[r²SCAN] tetragonal BaSc4Zn5 intermetallic in P4/mmm, tetragonal: elastic constant C11 = 91.1 GPa, elastic constant C12 = 46.2 GPa, elastic constant C13 = 49.8 GPa, elastic constant C33 = 104 GPa, elastic constant C44 = 47.7 GPa, elastic constant C66 = 63.4 GPa
[r²SCAN] rhombohedral Ni6Ga8Si (nickel gallium silicide) in R-3, rhombohedral: perceptual lightness L* = 76, a* (CIELAB colour) = -1, b* (CIELAB color) = 2, colour coordinate C* (CIELAB) = 2
[r²SCAN] tetragonal SrMgPdGe2 (strontium magnesium palladium germanide) in I-4m2, tetragonal: Pd 4d electron count per atom (filled states) = 9.4, occupied Pd 4d band center relative to the Fermi level = -2.92 eV, Ge 4s electron count per atom (filled states) = 1.6, occupied Ge 4s band center relative to the Fermi level = -8.50 eV, Ge 4p electron count per atom (filled states) = 3.5, occupied Ge 4p band center relative to the Fermi level = -2.39 eV
[r²SCAN+rVV10] monoclinic C4H8CdO6 in P2_1/c, monoclinic: elastic constant C44 = 17.5 GPa, elastic constant C55 = 14.0 GPa, elastic constant C66 = 17.4 GPa, elastic constant C15 = -5.2 GPa, elastic constant C25 = -4.5 GPa, elastic constant C35 = -5.0 GPa